formula; case; theory; remark; log10 of the relative uptake rate on W(110) versus Si3N4 at 150 °C; log10 of the relative uptake rate on W(110) versus Si3N4 at 250 °C; log10 of the relative uptake rate on W(110) versus Si3N4 at 350 °C
bare W(110) vs. amorphous Si3N4 (4.3 nm⁻² NH2, 4.3 nm⁻² NH); "initial uptake of HfCl4 after the inhibitor trimethoxy(phenyl)silane (100 Pa; a layer with a one-molecule gap in each cell wherever it stays), precursor partial pressure 10 Pa"; transition-state theory on rev-vdW-DF2//r2SCAN+rVV10 (no better than guessing on published processes); "this method missed its lab check on sticking probabilities; first steps on ideal surfaces, not a film's selectivity; one patch of a glass that a learned potential made; the slab has a lower form; this approach missed its lab check on selectivity; uptake on Si3N4 may be too high; uptake on W(110) may be too high"; 0.0; 0.0; 0.0